First-principles data

Compound	Space group	Method	Result
CoCuPt8	Cmmm	r2SCAN	theoretical density 19.14 g/cm3; mean NN distance 2.682 angstrom; a 3.896 angstrom; lattice parameter b 19.23 angstrom; cell length c 3.897 angstrom; average distance from Co to its 12 nearest neighbors 2.675 angstrom
Ti3S5Se	Cm	PBEsol+DMFT	long-time d-shell moment in the paramagnet (maximum over sites) 0.000 μ_B; max. instantaneous d moment 1.456 μ_B; effective mass enhancement 1.021